crystal	space group	system	theory	defect formation energy at mid-gap under the most favorable growth conditions [eV]
Pb3O4	P4_2/mbc	H in an interstitial position (H_{i})	the study of a defect (r2SCAN, against HSE06's band edges)	0.47
Na4AgCl5	I4/m	H in an interstitial position (H_{i})	the study of a defect (r2SCAN+rVV10, against HSE06's band edges)	2.60